According to r2SCAN with HSE06 band edges, SiO2 deposited on SiGe (Ge content 50%) (001) (remark: the glass was annealed by switching bonds; this method missed its lab check) has a photoemission threshold of 3.27 eV.